First-principles data

[DLPNO-CCSD(T)/CBS//B3LYP-D4 plus ωB97M-V/SMD solvation] the aqueous reaction Si(OH)3(OS(O)2(OH)) + H2O2 → H2SO4 + Si(OH)3(OOH), undissociated molecules at 1 mol/L in pure water, no explicit solvent (remark: checked against only a few measurements): free-energy change ΔG from reactants to products at 25 °C = 9.7 kJ mol⁻¹
[hybrid DFT (HSE06)] α-Al₂O₃ (#167), pair made of a C-for-O substitution and a C-for-O substitution (C_O–C_O), charge 0, spin 1, about C1 symmetry, nucleus: C with 1 C at 1.43 Å and 3 Al at 1.97 to 2.05 Å, part of the defect, 1.43 Å from the atom with the most spin: ¹³C hyperfine A-tensor eigenvalue closest to zero = 3.69 MHz, intermediate-magnitude principal value of the ¹³C hyperfine tensor = -26.5 MHz, principal ¹³C hyperfine coupling constant of largest magnitude = 31.6 MHz, part of the ¹³C hyperfine constant a_iso due to core-electron spin polarization = -33.0 MHz
[PBEsol on r²SCAN geometries] Sb₂Te₃, Te PKA, tetradymite structure, bonded to 6 Sb, 140-atom cell at 0 K, at r2SCAN+rVV10's lattice, kicked along [0.07 -1 0.93 0.13], 47° from pointing at a bonded neighbour, on a line that passes 1.9 Å from the Te atom 4.0 Å ahead, one trajectory after a recoil of 13.1 eV (remark: not checked against measurements): trajectory's peak potential energy above that of the defect-free crystal = 8.46 eV
[DFT (r2SCAN)] amorphous indium gallium zinc oxide with an atomic ratio of In:Ga:Zn = 3:2:1, O atom (bonded to 2 In and 1 Ga; 3.60 Å from the defect) at an O vacancy holding one H (charge +1; as H on metal; the missing O was bonded to 1 In and 2 Ga; nearest metals Ga at 1.7 Å, Ga at 2.1 Å, In at 2.5 Å, Ga at 3.0 Å and Zn at 3.6 Å) (remark: such values missed their lab check; a learned potential made the glass): electric quadrupole coupling constant C_Q of the O-17 nucleus = 4.48 MHz, EFG asymmetry parameter η = 0.37
[ωB97X-D3(BJ)] gaseous MoCl4(thf)2⁻, quartet, anion of: tetrachlorobis(tetrahydrofuran)molybdenum: q_Hirshfeld(Mo) = 0.43 e, per-atom Cl Hirshfeld charge = -0.40 e, Hirshfeld charge on each tetrahydrofuran ligand = 0.09 e, Hirshfeld Nα − Nβ for the Mo atom = 2.49, Hirshfeld Nα − Nβ for each Cl atom = 0.09, Hirshfeld spin population on each tetrahydrofuran ligand = 0.07
[DFT (r2SCAN)] interfacial Au in the Cu(111)/Ta-TaN(0001) coincidence interface (Ta-terminated TaN, WC structure type), substituting on the most open Cu site, one solute atom per 0.66 nm², matched at 4:3 surface cells, rotated by 30°, TaN strained by -0.6% and -0.6% (remark: not checked against measurements; an idealized interface, with no sites tried inside the TaN): segregation energy relative to a substitutional site in bulk Cu (negative = favorable segregation) = -0.03 eV
[HSE06 ΔSCF on r²SCAN geometries] a-Ga-Zn-O (cation ratio Ga:Zn = 1:1), Zn atom (neighbours O at 1.94, 1.97 and 2.03 Å; H at 1.72 Å; nearest metal Ga at 2.76 Å; 1.72 Å from the defect) at an O vacancy holding one H (charge +1; as H on metal; the missing O was bonded to 1 Ga and 3 Zn; nearest metals Zn at 1.9 Å, Zn at 1.9 Å, Ga at 2.0 Å, Zn at 2.4 Å and Zn at 3.7 Å) (remark: not checked against measurements; a learned potential made the glass; without the cell's charged background, about 0.2 eV higher per unit of positive charge): Zn 2p core-level shift (CLS) from the mean Zn binding energy in the pristine film = 0.68 eV
[BEEF-vdW on rev-vdW-DF2 geometries] (111) face of bare nickel, ordered monolayer of the phosphonic acid C10H6F17O3P (R-PO(OH)2 → RPO3H* + ½ H2, R = 1H,1H,2H,2H-perfluorodecyl), 2.75 molecules per nm², 1 per cell (remark: not checked against measurements; uncertain by about 0.2 μB): FM slab spin moment difference, coated minus uncoated = 0.1 μB per molecule
[r²SCAN+rVV10] Q³ α-cristobalite SiO₂(101) surface (4.9 SiOH nm⁻²), band of the O-H stretch of weakly hydrogen-bonded OH bonded to Si (one mode per cell) at the reacting site before the step O-Hf(C5H5)(NMe2)(OH)* + H2O → O-Hf(C5H5)(OH)2* + HNMe2 (earlier: HfCp(NMe2)3 binds at O-H and loses NMe2 as HNMe2, then H2O replaces the grafted group's NMe2 with OH, releasing HNMe2), 1.6 nm² cell: average bond length for the stretching mode = 0.969 Å, Cartesian interatomic force constant along the bond = 46.6 eV/Å², H···N hydrogen bond distance = 2.48 Å
[B3LYP-D4/C-PCM] second intermediate in the aqueous cleavage of the Hf-O bond of Hf(OSiH3)2(OH)-OSiH3 (a cluster model of a silicate of Hf) by H3PO4, 3 further explicit waters, etchant at 1 mol/L, a path on which the metal first binds the new group; at this point: with the bond whole and a new group other than water on the metal: internuclear distance of the scissile Hf–O bond to the leaving group = 2.252 Å
[ωB97M-V//r²SCAN+rVV10] SiH₂Cl₂ on H-terminated Ge(110), all top-layer Ge dangling bonds capped by H, coverage 0.74 per nm², intact (remark: not checked against measurements): ΔE_ads (negative means binding) = -0.33 eV
[B3LYP-D4/C-PCM] the first transition state in the aqueous cleavage of the Si-O bond of Si(OSiH3)(OH)2-OH (a cluster model of SiO2) by H2PO4⁻, 3 further explicit waters, etchant at 1 mol/L, associative path; at this point: Si-O forms: internuclear distance of the scissile Si–O bond to the leaving group = 1.690 Å, magnitude of the imaginary frequency ν‡ = 121 cm⁻¹, d(Si–O) of the forming bond = 2.235 Å, angle between the forming bond and the leaving-group bond = 176 degrees
[LAK on r²SCAN geometries] amorphous In-Ga oxide (In:Ga = 2:1), O atom (bonded to 2 In and 1 Ga; 2.78 Å from the defect) at an O vacancy holding one H (charge -1; as H on metal; the missing O was bonded to 1 In and 2 Ga; nearest metals Ga at 1.8 Å, Ga at 2.0 Å, In at 2.4 Å, Ga at 2.8 Å and In at 3.1 Å) (remark: such values missed their lab check; a learned potential made the glass; it may ionize in a larger cell; metals trap two of the electrons, and in HSE06 such forms are almost never as stable as charge +1): electric quadrupole coupling constant C_Q of the O-17 nucleus = 5.00 MHz
[HISS] H at an interstitial site in amorphous In-Si oxide (In:Si = 5:1 at. ratio), mean over sites (remark: a learned potential made the glass; not checked against measurements): position of the (+1/-1) defect level below the bottom of the conduction band (hydride centres only in the -1 state) = -0.74 eV
[ωB97X-D3(BJ)] protonolysis reaction GeHI₃(g) + HI(g) → GeI₄(g) + H₂(g): Ge–H bond distance (reacting bond, first reactant) = 1.53 Å, Mayer bond order (MBO) of the reactive Ge–H bond in the first reactant = 0.90, Hirshfeld charge of Ge in the first reactant = 0.24 e, separation between the H and I atoms of the second reactant's reacting bond = 1.61 Å, H–I Mayer bond order in the second reactant (reacting bond) = 0.99
[HSE06 on r²SCAN geometries] amorphous Ga2O3, O atom (bonded to 3 Ga at 1.89 to 1.94 Å), defect-free, quenched sample 6 (remark: such values missed their lab check; a learned potential made the glass): electric quadrupole coupling constant C_Q of the O-17 nucleus = 6.03 MHz
[hybrid DFT (HSE06)] zincblende AsGa (#216), pair made of an As-on-Ga antisite defect and a Ga vacancy (As_Ga–V_Ga), charge -2, spin 1/2, about Cs symmetry, nucleus: Ga with 4 As at 2.44 to 2.49 Å, 10.07 Å from the atom with the most spin (remark: rough, as it's sensitive to the k-mesh; the isotropic part lacks core polarization): ⁶⁹Ga A-tensor eigenvalue of least magnitude = 38.3 MHz, intermediate-magnitude principal value of the ⁶⁹Ga hyperfine tensor = 38.6 MHz, principal value of A(⁶⁹Ga) with the greatest magnitude = 44.0 MHz
[RPBE ΔSCF on r²SCAN+rVV10 geometries] clean (111) surface of silver, surface Ag atom (bonded to H and 9 Ag; 0.1 Å above the adsorbate-free surface's top heavy atom; one of 2 alike) beside the adsorbed product of the step N2H4 → NHNH2* + H* (N2H4 dissociates at a bond to H), coverage 0.87 per nm² (remark: the product may have lower forms): binding energy of the Ag 3d5/2 photoemission line (zero at the Fermi level, calibrated using one measured line) = 368.26 eV, Ag 3d5/2 BE shift from the substrate signal = -0.05 eV
[r²SCAN with a full core hole] amorphous indium gallium zinc oxide with an atomic ratio of In:Ga:Zn = 1:4:1, O atom (neighbours Zn at 1.97 Å (which has 4 O), Zn at 2.00 Å (5 O), Ga at 2.06 Å (5 O), In at 2.25 Å (5 O)), defect-free, quenched sample 6, rearranged to a lower form, 1 eV broadening, energy scale calibrated to ZnO's measured peak (remark: not checked against measurements; a learned potential made the glass): maximum cross-section σ_max of the 1st of 2 O K-edge absorption peaks = 1.26 Mb, maximum cross-section σ_max of O K-edge absorption peak 2 of 2 = 0.76 Mb
[PBEsol on rescaled r²SCAN geometries] NiSi (#62), freestanding 0.67-nm-thick (010)-oriented thin film, 4 atomic layers, with 3.5 Cl atoms/nm² adsorbed in an ordered layer on the top face (remark: not checked against measurements): surface binding energy per adsorbed Cl atom with respect to ½ Cl₂ (negative if favourable, not ZPE-corrected) = -2.10 eV
[RPBE//rev-vdW-DF2] the reaction HCOOH* → CHOH* + O* on Ru(0001) precovered with 1.9 (MeCp) per nm², 1.59 nm² cell (remark: an adsorbed state may be short-lived): activation energy of the reverse reaction from the separately adsorbed products = 1.11 eV
[RPBE ΔSCF on r²SCAN+rVV10 geometries] clean (0001) surface of titanium, C atom (in C2H5S; bonded to 2 H, C and S) of reacted EtSH (split into C2H5S (on Ti) and H (on Ti)), coverage 0.84 per nm² (remark: its lab check passed, but had no case like this; other products may be lower): binding energy of the C 1s photoemission line (zero at the Fermi level, calibrated using one measured line) = 285.04 eV
[LAK ΔSCF on r²SCAN geometries] amorphous indium gallium zinc oxide with an atomic ratio of In:Ga:Zn = 5:1:6, O atom (of those within 4 Å) whose 1s level changes most at interstitial H (charge -1) (remark: not checked against measurements; a learned potential made the glass; without the cell's charged background, about 0.2 eV higher per unit of positive charge; some sites include a lasting rearrangement of the glass; most sites probably have a lower form): site-averaged O 1s CLS (28 sites, site BE minus mean O BE in the defect-free film) = -0.08 eV, O 1s BE shift vs. the defect-free film's O mean (lowest of 28 sites) = -0.92 eV, highest O 1s core-level shift among 28 sites, relative to the mean O 1s binding energy of the defect-free film = 0.82 eV, chemical shift of the O 1s binding energy with respect to its average in the defect-free film, averaged over the 5 O atoms bound to 1 In and 3 Zn = -0.01 eV
[r²SCAN on r²SCAN+rVV10 geometries] clean (0001) surface of cobalt, surface Co atom (bonded to 9 Co, and to Mg of the adsorbate; 0.1 Å below the adsorbate-free surface's top heavy atom; one of 3 alike) beside intact adsorbed MgCp2, coverage 1.19 per nm² (remark: partly dissociated, with a bond stretched by over 18%; at best metastable, as a reacted form is lower): ground-state partial charge on Co from Bader analysis = -0.31 e, final-state partial charge on Co from Bader analysis, including the charge of the core hole = -0.36 e, Co local magnetic moment (spin part, ground state) = 1.76 Bohr magnetons, local spin moment ms(Co) with the core hole present = 0.45 Bohr magnetons, initial-state Co 2p3/2 CLS range over like atoms (max − min) = 0.08 eV
[ωB97M-V/SMD//B3LYP-D4] Ge–Ge bond cleavage by water in the Ge cluster model GeH₂(GeH₃)-GeH₃ in the aqueous phase, 6 further explicit waters, in pure water, direct path with no adduct (remark: this method missed its lab check; rough, as its top isn't a saddle; ωB97M-V's barriers for Ge and SiGe are far above those from measured etch rates): Gibbs free energy barrier at 25 °C (largest rise from the reactants or any preceding minimum) = 160.3 kJ mol⁻¹, log10 of the Eyring rate constant per bond (s⁻¹) in pure water at 25 °C = -15.3
[DFT (r2SCAN)] amorphous indium gallium zinc oxide with an atomic ratio of In:Ga:Zn = 4:1:1, In atom (bonded to 6 O; to 5 O without the defect; 2.67 Å from the defect) at interstitial H (charge +1; as a hydroxyl; nearest metals Ga at 2.7 Å, In at 2.7 Å, In at 2.8 Å, In at 2.9 Å and In at 3.0 Å) (remark: not checked against measurements; a learned potential made the glass; includes a lasting rearrangement of the glass; without the cell's charged background, about 0.2 eV higher per unit of positive charge; with the core hole its sign may differ): initial-state In 1s core-level binding energy shift relative to the In average in the defect-free film = 0.40 eV, initial-state ΔBE(In 1s) vs. the same atom without the defect = -0.05 eV
[hybrid DFT (HSE06)] an In vacancy near the interface of Al2O3 on cation-terminated In0.5Ga0.5As(001), 9.3 Å into the In0.5Ga0.5As from interface 2, the lower cation-terminated (001) face of In0.5Ga0.5As against Al2O3, at a site bonded to 4 As (remark: one site in one model; a metastable level; the defect moves or rebonds away from this site; this method missed its lab check; includes rebonding): trap energy ET − Ev in In₀.₅Ga₀.₅As band-edge reference, vertical transition +3 → +2 = 0.87 eV, energy gained by relaxing the defect in charge state +2 from the geometry of charge state +3 = 0.46 eV, trap energy ET − Ev in In₀.₅Ga₀.₅As band-edge reference, vertical transition +2 → +3 = -0.22 eV, energy gained by relaxing the defect in charge state +3 from the geometry of charge state +2 = 0.63 eV, mass-weighted displacement ΔQ between charge states +3 and +2 = 9.3 amu^½ Å
[hybrid DFT (HSE06)] interstitial H near the interfaces of the Hf₀.₅Zr₀.₅O₂/SiO₂ stack on Si(001), 0.7 Å into the amorphous SiO2 from interface 2, the first interface of SiO2 with Hf0.5Zr0.5O2, bonded to 1 O at charge +1, bonded to 1 Hf at charge -1, Fermi level at the VBM of Si, against H2 molecules (remark: one site in one model; not checked against measurements): E_form(q = +1) = -0.45 eV
[HSE06 on r²SCAN geometries] amorphous In-Zn oxide (In:Zn = 2:1), O atom (bonded to 4 In; 2.59 Å from the defect) at an O vacancy (charge 0; the missing O was bonded to 3 In and 1 Zn; nearest metals In at 1.6 Å, Zn at 1.8 Å, In at 2.0 Å, In at 2.9 Å and In at 3.7 Å) (remark: such values missed their lab check; a learned potential made the glass; includes a lasting rearrangement of the glass): electric quadrupole coupling constant C_Q of the O-17 nucleus = 2.73 MHz
[LAK on r²SCAN geometries] amorphous In-Zn oxide (In:Zn = 1:3), O atom (bonded to 4 Zn; 2.63 Å from the defect) at an O vacancy holding one H (charge -1; as H on metal; the missing O was bonded to 1 In and 3 Zn; nearest metals In at 1.7 Å, Zn at 1.9 Å, Zn at 2.0 Å, Zn at 2.2 Å and Zn at 3.1 Å) (remark: such values missed their lab check; a learned potential made the glass; it may ionize in a larger cell; metals trap two of the electrons, and in HSE06 such forms are almost never as stable as charge +1): electric quadrupole coupling constant C_Q of the O-17 nucleus = -2.40 MHz
[rev-vdW-DF2] the reaction Si3H8* → SiH3SiHSiH3* + H* on Si-terminated NiSi2(111) precovered with 15.6 Ni per nm², 1.15 nm² cell (remark: this method missed its lab check on clean surfaces' barriers; an adsorbate has partly split; it may split as it lands; the barrier may be far too high, as the path may not begin at the reactant's lowest pose): forward barrier Ea,fwd, referenced to the adsorbed reactant = 0.51 eV
[r²SCAN with a full core hole] amorphous In-Ga oxide (In:Ga = 1:1), O atom (neighbours Ga at 1.82 Å (which has 4 O), Ga at 2.08 Å (4 O), In at 2.15 Å (6 O), In at 2.27 Å (6 O); 2.36 Å from the defect) at an O vacancy (charge 0; the missing O was bonded to 1 In and 2 Ga; nearest metals In at 1.5 Å, Ga at 1.8 Å, Ga at 2.5 Å, Ga at 3.0 Å and Ga at 3.6 Å), 1 eV broadening, energy scale calibrated to ZnO's measured peak (remark: such values missed their lab check; a learned potential made the glass): O K-edge absorption threshold (taken at a cross-section of 0.25 Mb) = 532.02 eV, center of mass of the O K-edge XAS spectrum between 528 and 548 eV = 538.74 eV, O K-edge XANES peak energy (peak 1 of 3) = 533.9 eV, O K-edge absorption peak energy (2nd of 3 peaks) = 540.2 eV, energy of the 3rd of 3 peaks in the O K-edge XAS spectrum = 546.6 eV